First-principles data

According to rev-vdW-DF2//r2SCAN+rVV10, CF4 on the wurtzite ZnO(10-10) facet, hydroxylated with 3.0 terminal and 3.0 bridging OH per nm² and carrying 3.0 H2O per nm² (coverage 0.75 per nm², intact) (remark: not checked against measurements) has an adsorbate binding energy Eb (more negative = stronger binding) of -0.20 eV. At the GGA-PBEsol level, the (10-14) twin boundary in corundum Al2O3 (remark: from thin grains and few k-points, so it can be tenths of an eV off; the two grains' band edges are offset, which narrows the gap) shows a highest occupied level relative to the bulk valence band maximum of 0.12 eV and a lowest unoccupied level relative to the bulk conduction band minimum of -0.64 eV. According to transition-state theory on ωB97M-V//r2SCAN+rVV10, the reaction SiH2Cl* + H* → SiH2* + HCl(g) (elimination from an adsorbed fragment; the group's Cl leaves with the other site's H, and its Si atom bonds to that site) at two bonded surface atoms (Si-SiH2Cl and Si-H) on otherwise H-covered Si(110) (1.25 nm² cell) (remark: not checked against measurements; a lower path may exist) has a lg(k/s⁻¹) at 400 °C of -10.2, a lg(k/s⁻¹) at 600 °C of -4.8, a lg(k/s⁻¹) at 800 °C of -1.4 and a lg(k/s⁻¹) at 1000 °C of 1.0. According to r²SCAN, the Σ75 (7-51)[11-2] symmetric tilt grain boundary in rock-salt HfN (remark: not checked against measurements) has a σGB (grain boundary energy) of 1.876 J m⁻² and an excess volume per unit area of 0.74 angstrom. At the HSE06 + a hydrogenic model with r2SCAN's band mass level, interstitial C in wurtzite InN (remark: an unsure finite-size correction; a lower state may be missing; this method missed its lab check) shows a (+/0) thermodynamic transition level above the valence band edge of 0.68 eV and a (+/0) thermodynamic transition level below the conduction band edge of 0.00 eV. At the rev-vdW-DF2//r2SCAN+rVV10 level, the reaction BuCCH → C6H9* + H* (by C-H scission; BuCCH = 1-hexyne) on amorphous HfO2 surface with an OH density of 6.7 nm⁻² (1.19 nm² cell) (remark: not checked against measurements; one patch of a glass that a learned potential made) shows a final-state energy with products adsorbed, relative to reactants at infinite separation of -0.10 eV. At the HSE06 on r2SCAN geometries level, the shifted (110) antiphase boundary in As1 B1 (F-43m) (repeated every 31 Å) (remark: not checked against measurements) shows a calculated BGN of 0.147 eV, a VBM shift relative to the perfect crystal of 0.105 eV, a conduction band minimum relative to that of the pristine bulk of -0.042 eV and a calculated reference band gap, defect-free bulk of 1.827 eV. At the LAK on r2SCAN geometries level, an In atom (neighbours O at 2.13, 2.15, 2.15, 2.18, 2.25 and 2.35 Å; nearest metal Ga at 3.07 Å; 4.85 Å from the defect) at an O vacancy (charge +1; the missing O was bonded to 2 In and 1 Ga; nearest metals Ga at 1.7 Å, In at 2.0 Å, In at 2.3 Å, Ga at 3.4 Å and Ga at 3.4 Å) in a-In-Ga-O (cation ratio In:Ga = 1:2) (remark: a learned potential made the glass; this form is never the stable one in HSE06) shows a s-orbital spin population in the atom's PAW sphere of 0.004 electrons, a l = 1 projected spin population in the atom's PAW augmentation sphere of 0.004 electrons and an on-site d spin population (PAW sphere) of 0.002 electrons. At the GGA-PBEsol level, La-substituted polar orthorhombic Hf0.5Zr0.5O2 with La on 6.25% of cation sites and 1.56% of the O sites vacant to compensate it (clamped to the polar phase's (001) plane at -3% biaxial strain, in its own lowest orientation, one quasi-random Hf15Zr15La2O63 cell) (remark: not checked against measurements) shows a shortest pseudocubic lattice parameter of 4.908 angstrom, a length of the middle pseudocubic axis of 5.113 angstrom and a longest pseudocubic lattice parameter of 5.332 angstrom. According to r2SCAN + Landauer transport, substitutional Ag on Al sites at the Σ3 (112)[1-10] STGB in CsCl-structured RuAl (2.29 solute atoms per nm²) (remark: this method missed its lab check on pure metals' clean boundaries; a lower, rearranged form isn't counted; may not be converged) has an impurity-induced excess boundary resistance (resistance × area) of 0.209 fΩ m², a resistance-area product of 0.864 fΩ m², a 1 − T̄ (T̄ = mean electron transmission probability) of 54.2 % and a Landauer G/A of 0.6266 ×10¹⁵ S/m². According to r²SCAN, Ba-substituted polar orthorhombic ZrO2 with Ba on 3.12% of cation sites and 1.56% of the O sites vacant to compensate it ((001) film at +2% biaxial strain, one quasi-random Zr31BaO63 cell, uniform polarization reversal with oxygen crossing the cation planes, through Pbcm) (remark: the same calculation in r2SCAN+rVV10 missed its lab check; real films switch at far lower fields) has an ideal coercive field from the steepest point of the switching energy profile, forward of 15.1 MV/cm and an intrinsic coercive field from the maximum slope of the switching path, backward of 14.9 MV/cm. According to r²SCAN, a Zn atom (with a share of the trapped electrons; neighbours O at 1.99, 2.03 and 2.12 Å; nearest metal Ga at 2.46 Å; 4.63 Å from the defect) at interstitial H (charge -1; as a hydroxyl; nearest metals In at 2.6 Å, In at 2.6 Å, Ga at 2.7 Å, Ga at 2.8 Å and In at 2.8 Å) in InGaZnO4 (amorphous, low density, 5.24 g/cm³) (remark: a learned potential made the glass; metals trap two of the electrons, and in HSE06 such forms are almost never as stable as charge +1) has an additional s electron count in the atom's sphere compared with its defect-free value of 0.09. According to HSE06 on r2SCAN+rVV10 geometries, ZrO2 (Pca2₁) doped with Ge at 6.25% of the cation sublattice ((001) film at 0% biaxial strain, one quasi-random Zr30Ge2O64 cell, uniform polarization reversal through the tetragonal structure) has a calculated energy band gap (at the transition state) of 5.62 eV. According to CCSD(T)//ωB97X-D3(BJ), the ionizing collision of an electron with a free CuS molecule yielding Cu + S⁺ + 2e (remark: not checked against measurements) has a thermochemical onset at 0 K of 13.12 eV. At the rev-vdW-DF2 level, I transfer from adsorbed cyclo[CH(SiI3)CHCHCHCH] to the Si-terminated IrSi(011) surface (indexed with b < a < c) to form adsorbed cyclo[CH(SiI2)CHCHCHCH] (remark: not checked against measurements) shows a ΔEr (each adsorbed species calculated separately) of -2.18 eV. At the RPBE//rev-vdW-DF2 level, the reaction Cu(C2H5)* + H* → Cu* + C2H6* on Cu(111) (remark: this method puts whole depositions too far uphill) shows a ΔEr (each adsorbed species calculated separately) of -0.69 eV.